{"compound": "La2Ni4AlP3", "space_group": "P-4m2, tetragonal", "system": "point defect Hg_{Al}, 1/4 substitution", "method": "PBEsol", "substitution energy [eV]": 1.58}
{"compound": "SrZn3Ga", "space_group": "I4mm", "system": "Ge substituting for Ga, 1 in 5", "method": "r2SCAN", "lattice constant a [Å]": 4.329, "lattice constant c [Å]": 10.67, "mean distance from the doped site to its 5 nearest neighbours [Å]": 2.573, "change in volume per atom [%]": -0.318}
{"compound": "Zr4GeC2As(11-20) surface", "space_group": "P-6m2, hexagonal", "system": "film thickness 8.4 Å", "method": "r2SCAN+D3(BJ)", "work function [eV]": 3.47}
{"compound": "Mo3Co", "space_group": "Pm-3n, cubic", "system": "point defect Ru_{Co}, 1/8 substitution", "method": "r2SCAN", "density of states within about 0.4 eV of the Fermi level [states/eV per atom]": 0.869, "spin polarisation near the Fermi level [%]": -16.43, "net spin moment of the cell [μB]": 15.94, "largest spin moment on one atom [μB]": 1.732}
{"compound": "Sc3GeS2(001) surface", "space_group": "Immm, orthorhombic", "system": "film thickness 16.7 Å", "method": "PET-OMat-S (machine-learned potential)", "surface energy [J/m²]": 0.95}
{"compound": "CrWN2", "space_group": "Cm, monoclinic", "system": "point defect Ti_{W}, 1/8 substitution", "method": "MACE-MPA-0 (machine-learned potential)", "substitution energy [eV]": -2.84}
{"compound": "ordered Hf0.5Ti0.5SSe", "space_group": "C2/m, monoclinic", "system": "free-standing 2D crystal, 1L", "method": "HSE06+D3", "theoretical band gap [eV]": 0.83}
{"compound": "PtPd9Au2", "space_group": "P4/mmm", "system": "In substituting for Pd (site 2 of 4), 1 in 18", "method": "HSE06", "remark": "doubtful: the cells may differ in a second way, such as a distortion that only some of them made, so their differences needn't come from the stated change", "substitution energy [eV]": -2.38}
{"compound": "full-Heusler CrCo2Ge", "method": "PBEsol+DMFT", "theoretical band gap [eV]": 0.00}
{"compound": "ordered Ba2.5Sr0.5TaN3", "space_group": "Amm2, orthorhombic", "method": "r2SCAN", "hole mass (harmonic mean over directions) [m_e]": 1.861}
{"compound": "Nb13Au3", "space_group": "Pmmm, orthorhombic", "system": "point defect Au_{Nb}⁰ (site 3 of 6), supercell of 32 atoms", "method": "r2SCAN", "mean outward shift of the defect site's first shell of neighbours [Å]": 0.008, "largest shift of a host atom [Å]": 0.090}
{"compound": "NbRu3Al2", "space_group": "P4/mmm, tetragonal", "system": "point defect v_{Al}⁰, 24-atom supercell, elemental reference states", "method": "PBEsol", "formation energy [eV]": 4.37}